crystal & space group & case & functional & result \\
\hline
V4Mn3Mo & Im-3m & - & DFT-PBEsol & volume 12.1 Å³ per atom \\
In2AlN3 & P63mc & Ga substituting for Al, 1 in 8 & vdW-DF2 & substitution energy 2.12 eV \\